DFT results

MoSeTe, sheet, -3% uniaxial strain along a shortest lattice vector | LAK (remark: doubtful) | electron affinity (EA) 3.27 eV
BiSbS$_3$, 2D form | DFT (PBEsol) (remark: doubtful) | electron affinity (EA) 5.26 eV
MoTe2, sheet, -1.2% biaxial strain in its plane | DFT-LDA | electron affinity (EA) 3.89 eV
InS, sheet, +3.2% uniaxial strain in its plane, at right angles to a shortest lattice vector | DFT-LDA | electron affinity (EA) 4.81 eV